Formula & Space group & Case & expt. & Method & Remark & Result \\
\hline
S$_3$Se$_2$Te$_3$W$_4$ & Pm, no. 6 & (001) in-plane biaxial strain of +3% & - & optB88-vdW & - & mean atomic volume 24 Å3/atom \\
InAl2GaO6 & R3 & +1% biaxial strain in the (0001) plane & - & GGA-PBE & - & ε$_⊥$ (normal to the (0001) plane) -0.621 % \\
Ga$_2$Se$_2$Te & R-3m, no. 166 & - & - & rev-vdW-DF2 & - & density of states within about 0.2 eV of the Fermi energy 0.303 states/eV per atom \\
CNbSiW & P4/mmm, no. 123 & - & - & MACE-MPA-0 (machine-learned potential) & - & bulk modulus B$_0$ 181 GPa \\
As$_2$CoMnSb$_2$ & Pm, no. 6 & [010], [001] shear strain component = +3.6% & - & MACE-MPA-0 (machine-learned potential) & - & ΔE vs. the undeformed cell 3.656 meV/atom; shear stress 1.759 GPa \\
HgMgSe$_2$ & P-4m2, no. 115 & - & - & PET-OMAD-S (machine-learned potential) & - & bulk modulus B$_0$ 48 GPa \\
C$_3$Si$_2$Sn & Cm, no. 8 & +1.5% (001) biaxial strain, out-of-plane dimension fixed & - & r²SCAN & - & harmonic average of the effective mass of holes over crystal directions 0.426 m_0 \\
Ni$_9$SbSn$_2$ & I4/mmm, no. 139 & - & - & r²SCAN & doubtful: the average over energy may be far from the value at the Fermi level itself, and can even change the other way & density of states within about 0.4 eV of the Fermi energy 0.778 states/eV per atom \\
InO$_3$Sc & R-3, no. 148 & - & - & MACE-MPA-0 (machine-learned potential) & - & relative energy vs. R3c ordering -8.598 meV/atom \\
Ca$_2$LaLiO$_{12}$Ti$_4$ & I4/mmm, no. 139 & pressurized to 16 GPa & - & DFT-LDA & - & lattice parameter a 5.277 angstrom; c lattice constant 14.94 angstrom; ρ 4.867 g cm⁻³; average nearest-neighbour interatomic distance 2.016 angstrom; distance from lithium to the closest atom in its first coordination shell 2.638 angstrom; distance from lithium to the furthest atom in its first coordination sphere 2.683 angstrom \\
willemite-II N$_4$Si$_3$ & I-43d, no. 220 & - & N4Si3 (amorphous): electron mass 0.5 m_e (film, approximate value) & DFT-LDA & - & m$_e$* 0.61 m_0 \\
FeNbO$_6$Pb$_2$ & P4/mmm, no. 123 & +1% (100) biaxial strain, out-of-plane dimension fixed & unstrained PbFe0.5Nb0.5O3 (alloy, rhombohedral perovskite, R3): ordered moment 2.55 μB (polycrystal, for Fe, 4.2 K, neutron diffraction) & GGA-PBE & - & density of states within about 0.2 eV of the Fermi energy 0.258 states/eV per atom; spin polarization near E$_F$ -51.18 %; maximum local spin moment 3.543 Bohr magnetons; ΔE vs. the undeformed cell 2.168 meV/atom; average in-plane normal stress (+ tensile, − compressive) 3.053 GPa \\